First-principles data

the reaction between H3PO4 and Ti(OH)3(NHTiF3) in aqueous solution giving TiF3(OP(O)(OH)2) and Ti(OH)3(NH2) (1 M in pure H2O, no dissociation, no explicit solvent waters) was studied in DLPNO-CCSD(T)/CBS//B3LYP-D4 plus ωB97M-V/SMD solvation (remark: checked against only a few measurements), where its Gibbs free energy of reaction at 25 °C equals -92.8 kJ/mol.

the aqueous reaction with reactants H3PO4 and Hf(OH)3(NHHfF3) and products P(O)(OH)2(OHfF3) and Hf(OH)3(NH2) (1 M in pure H2O, no dissociation, no explicit solvent waters) was studied in ωB97M-V/C-PCM//B3LYP-D4 (remark: checked against only a few measurements), where its Gibbs free energy of reaction at 25 °C equals -53.9 kJ/mol.

the aqueous reaction with reactants H2O and Ge(OH)2(GeH3)(OGeH3) and products GeH3(OH) and Ge(OH)3(GeH3) (1 M in pure H2O, no dissociation, no explicit solvent waters) was studied in DLPNO-CCSD(T)/CBS//B3LYP-D4 plus ωB97M-V/SMD solvation (remark: checked against only a few measurements), where its Gibbs free energy of reaction at 25 °C equals -2.2 kJ/mol.

the aqueous reaction with reactants HOCl and SiH(SiH3)2(OSiH3) and products HCl and SiH(SiH3)(OSiH3)2 (1 M in pure H2O, no dissociation, no explicit solvent waters) was studied in LC-ωPBE-D3(BJ)/SMD//B3LYP-D4 (remark: checked against only a few measurements), where its Gibbs free energy of reaction at 25 °C equals -436.1 kJ/mol.

the aqueous reaction B(NH2)2(NHB(OH)(NH2)) + H3PO4 → B(NH2)3 + P(O)(OH)2(OB(OH)(NH2)) (1 M in pure H2O, no dissociation, no explicit solvent waters) was studied in LC-ωPBE-D3(BJ)/SMD//B3LYP-D4 (remark: checked against only a few measurements), where its Gibbs free energy of reaction at 25 °C equals -29.8 kJ/mol.

Within LC-ωPBE-D3(BJ)/SMD//B3LYP-D4, the aqueous reaction with reactants NH2OH and GeH2(OH)(SiH3) and products GeH2(OH)(ONH2) and SiH4 (1 M in pure H2O, no dissociation, no explicit solvent waters) (remark: checked against only a few measurements) is found to have a Gibbs free energy of reaction at 25 °C of -18.3 kJ/mol.

Within ωB97M-V/C-PCM//B3LYP-D4, the aqueous reaction with reactants SiH3(CH3) and H2O2 and products SiH2(OH)(CH3) and H2O (1 M in pure H2O, no dissociation, no explicit solvent waters) (remark: checked against only a few measurements) is found to have a Gibbs free energy of reaction at 25 °C of -420.6 kJ/mol.

Within PBE0-D3(BJ)/SMD//B3LYP-D4, the aqueous reaction H3PO4 + Zn(OH)(TeH)(H2O)2 → Zn(OH)(OP(O)(OH)2)(H2O)2 + TeH2 (1 M in pure H2O, no dissociation, no explicit solvent waters) (remark: checked against only a few measurements) is found to have a Gibbs free energy of reaction at 25 °C of 2.4 kJ/mol.

Within ωB97M-V/C-PCM//B3LYP-D4, the aqueous reaction with reactants H2O and Ge(OH)3(NHGeF3) and products Ge(OH)3(NH2) and GeF3(OH) (1 M in pure H2O, no dissociation, no explicit solvent waters) (remark: checked against only a few measurements) is found to have a Gibbs free energy of reaction at 25 °C of -6.3 kJ/mol.

Within DLPNO-CCSD(T)/CBS//B3LYP-D4 plus ωB97M-V/SMD solvation, the aqueous reaction with reactants HCl and Ti(OH)(OSiH3)3 and products SiH3(OH) and TiCl(OH)(OSiH3)2 (1 M in pure H2O, no dissociation, no explicit solvent waters) (remark: checked against only a few measurements) is found to have a Gibbs free energy of reaction at 25 °C of -20.0 kJ/mol.

Within ωB97M-V/SMD//B3LYP-D4, the aqueous reaction Si(OH)3(OP(O)(OH)2) + H2O2 → H3PO4 + Si(OH)3(OOH) (undissociated molecules at 1 mol/L in pure water, no explicit solvent) (remark: checked against only a few measurements) is found to have a Gibbs free energy of reaction at 25 °C of 16.4 kJ/mol and an electronic reaction energy ΔE of 26.0 kJ/mol.

the aqueous reaction H2O2 + In(OH)2(NHInF(OH)(H2O))(H2O) → InF(OH)(OOH)(H2O) + In(OH)2(NH2)(H2O) (undissociated molecules at 1 mol/L in pure water, no explicit solvent) was studied in DLPNO-CCSD(T)/CBS//B3LYP-D4 plus ωB97M-V/SMD solvation (remark: checked against only a few measurements), where its Gibbs free energy of reaction at 25 °C equals 20.5 kJ/mol.

the aqueous reaction with reactants H2O2 and Al(OH)2(NH2)(H2O) and products Al(OH)2(ONH2)(H2O) and H2O (1 M in pure H2O, no dissociation, no explicit solvent waters) was studied in r2SCAN-D4/SMD//B3LYP-D4 (remark: checked against only a few measurements), where its Gibbs free energy of reaction at 25 °C equals -90.1 kJ/mol.

Within r2SCAN-D4/SMD//B3LYP-D4, the aqueous reaction with reactants SiH(CH3)3 and H2O and products Si(OH)(CH3)3 and H2 (1 M in pure H2O, no dissociation, no explicit solvent waters) (remark: checked against only a few measurements) is found to have a Gibbs free energy of reaction at 25 °C of -82.6 kJ/mol.

Within ωB97M-V/SMD//B3LYP-D4, the reaction between H3PO4 and Si(OH)2(CH2OH)(OSiH3) in aqueous solution giving Si(OH)2(CH2OH)(OP(O)(OH)2) and SiH3(OH) (1 M in pure H2O, no dissociation, no explicit solvent waters) (remark: checked against only a few measurements) is found to have a Gibbs free energy of reaction at 25 °C of -0.2 kJ/mol and an electronic reaction energy ΔE of -8.4 kJ/mol.

the aqueous reaction SiF3(CH=CH2) + HF → CH2(=CH2) + SiF4 (1 M in pure H2O, no dissociation, no explicit solvent waters) was studied in PBE0-D3(BJ)/SMD//B3LYP-D4 (remark: checked against only a few measurements; the continuum hydrates HF too weakly), where its Gibbs free energy of reaction at 25 °C equals -96.5 kJ/mol.

Within LC-ωPBE-D3(BJ)/SMD//B3LYP-D4, the formation of SiF3(OP(O)(OH)2) and Ga(OH)3(H2O) from SiF3(OGa(OH)2(H2O)) and H3PO4 in water (1 M in pure H2O, no dissociation, no explicit solvent waters) (remark: checked against only a few measurements) is found to have a Gibbs free energy of reaction at 25 °C of 45.9 kJ/mol.

Within DLPNO-CCSD(T)/CBS//B3LYP-D4 plus ωB97M-V/SMD solvation, the aqueous reaction Si(OH)2(CH3)(OSiH3) + H3PO4 → CH4 + Si(OH)2(OSiH3)(OP(O)(OH)2) (undissociated molecules at 1 mol/L in pure water, no explicit solvent) (remark: checked against only a few measurements) is found to have a Gibbs free energy of reaction at 25 °C of -93.2 kJ/mol.

the aqueous reaction with reactants Br2 and Cd(OH)(SH)(H2O)2 and products SHBr and CdBr(OH)(H2O)2 (1 M in pure H2O, no dissociation, no explicit solvent waters) was studied in PBE0-D3(BJ)/SMD//B3LYP-D4 (remark: checked against only a few measurements), where its Gibbs free energy of reaction at 25 °C equals -91.1 kJ/mol.

the aqueous reaction with reactants HCl and AlCl2(AsH2)(H2O) and products AsH3 and AlCl3(H2O) (1 M in pure H2O, no dissociation, no explicit solvent waters) was studied in LC-ωPBE-D3(BJ)/SMD//B3LYP-D4 (remark: checked against only a few measurements), where its Gibbs free energy of reaction at 25 °C equals -102.1 kJ/mol.

the aqueous reaction with reactants Si(NH2)2(OSiH3)(NHSiH3) and H2O2 and products SiH3(NH2) and Si(NH2)2(OOH)(OSiH3) (1 M in pure H2O, no dissociation, no explicit solvent waters) was studied in r2SCAN-D4/SMD//B3LYP-D4 (remark: checked against only a few measurements), where its Gibbs free energy of reaction at 25 °C equals -23.8 kJ/mol.

the aqueous reaction with reactants H2O2 and Hf(OH)3(NHHfF3) and products HfF3(OOH) and Hf(OH)3(NH2) (1 M in pure H2O, no dissociation, no explicit solvent waters) was studied in ωB97M-V/C-PCM//B3LYP-D4 (remark: checked against only a few measurements), where its Gibbs free energy of reaction at 25 °C equals -59.2 kJ/mol.

Within ωB97M-V/C-PCM//B3LYP-D4, the aqueous reaction with reactants Br2 and Zn(OH)(TeH)(H2O)2 and products TeHBr and ZnBr(OH)(H2O)2 (1 M in pure H2O, no dissociation, no explicit solvent waters) (remark: checked against only a few measurements) is found to have a Gibbs free energy of reaction at 25 °C of -156.0 kJ/mol.

Within r2SCAN-D4/SMD//B3LYP-D4, the aqueous reaction with reactants H2O2 and Ti(OH)(OSiH3)3 and products Ti(OH)(OOH)(OSiH3)2 and SiH3(OH) (1 M in pure H2O, no dissociation, no explicit solvent waters) (remark: checked against only a few measurements) is found to have a Gibbs free energy of reaction at 25 °C of 4.9 kJ/mol.